Computed values

r²SCAN run on Mg4NiIn (C2/c) finished: unscreened plasma energy of free electrons = 4.69 eV, least unscreened plasma energy over polarisations = 4.16 eV, lowest plasmon = 11.27 eV, plasmonic quality −ε1/ε2 at 633 nm = 0.67, sunlight absorbed by an opaque piece = 26 %, daylight through a 10 nm film = 18 %
r²SCAN run on AgRhPuO6 (C2/c, #15) finished: sizes of spin moments (with spin-orbit coupling, Pu) = 1.15 μB, net spin moment (with spin-orbit coupling) = 1.14 μB per formula unit